We ran r²SCAN with spin-orbit coupling on NaZnAs in P4/nmm, No. 129 and found that its Eg (r2SCAN+SOC) is 0.85 eV and its non-trivial energy gap calculated with r2SCAN is 0.00 eV. We ran r²SCAN with spin-orbit coupling on PoTe in P-3m1, No. 164 and found that its Eg (r2SCAN+SOC) is 0.00 eV. When Bi4Po3 in R-3m, No. 166 is calculated with r²SCAN with spin-orbit coupling, the Eg (r2SCAN+SOC) is 0.00 eV and the non-trivial energy gap calculated with r2SCAN is 0.00 eV. We ran r²SCAN with spin-orbit coupling on SrBi2Te4 in R-3m, No. 166 and found that its Eg (r2SCAN+SOC) is 0.00 eV and its non-trivial energy gap calculated with r2SCAN is 0.00 eV. We ran r²SCAN with spin-orbit coupling on La2IrAs in I4_1/amd, No. 141 and found that its Eg (r2SCAN+SOC) is 0.23 eV and its non-trivial energy gap calculated with r2SCAN is 0.00 eV. When BiSnTe in P3m1, No. 156 is calculated with r²SCAN with spin-orbit coupling, the Eg (r2SCAN+SOC) is 0.00 eV and the non-trivial energy gap calculated with r2SCAN is 0.00 eV. We ran r²SCAN with spin-orbit coupling on Ag3O in P-31m and found that its Eg (r2SCAN+SOC) is 0.00 eV. When BiTeI in P-3m1, No. 164 is calculated with r²SCAN with spin-orbit coupling, the Eg (r2SCAN+SOC) is 0.15 eV and the non-trivial energy gap calculated with r2SCAN is 0.00 eV. We ran r²SCAN with spin-orbit coupling on BaPoO3 in Pnma and found that its Eg (r2SCAN+SOC) is 0.86 eV. We ran r²SCAN with spin-orbit coupling on CdBi2Se in P6_3/mmc, No. 194 and found that its Eg (r2SCAN+SOC) is 0.00 eV. When BiBr in Cmcm, No. 63 is calculated with r²SCAN with spin-orbit coupling, the Eg (r2SCAN+SOC) is 0.00 eV and the non-trivial energy gap calculated with r2SCAN is 0.00 eV. When Na2SrPb in P6_3/mmc, No. 194 is calculated with r²SCAN with spin-orbit coupling, the Eg (r2SCAN+SOC) is 0.17 eV and the non-trivial energy gap calculated with r2SCAN is 0.17 eV. We ran r²SCAN with spin-orbit coupling on NaSn2S in R-3m, No. 166 and found that its Eg (r2SCAN+SOC) is 0.00 eV and its non-trivial energy gap calculated with r2SCAN is 0.00 eV. When SrZnSbF in P4/nmm is calculated with r²SCAN with spin-orbit coupling, the Eg (r2SCAN+SOC) is 0.00 eV and the non-trivial energy gap calculated with r2SCAN is 0.00 eV. We ran r²SCAN with spin-orbit coupling on antifluorite Mg2Pb and found that its Eg (r2SCAN+SOC) is 0.00 eV. When BaGe in Cmcm, No. 63 is calculated with r²SCAN with spin-orbit coupling, the Eg (r2SCAN+SOC) is 0.00 eV and the non-trivial energy gap calculated with r2SCAN is 0.00 eV. When Bi2SnSe4 in R3m is calculated with r²SCAN with spin-orbit coupling, the Eg (r2SCAN+SOC) is 0.27 eV and the non-trivial energy gap calculated with r2SCAN is 0.27 eV. We ran r²SCAN with spin-orbit coupling on zinc-blende HgTe and found that its Eg (r2SCAN+SOC) is 0.00 eV and its non-trivial energy gap calculated with r2SCAN is 0.00 eV. We ran r²SCAN with spin-orbit coupling on Bi2CI2 in P-3m1, No. 164 and found that its Eg (r2SCAN+SOC) is 0.29 eV.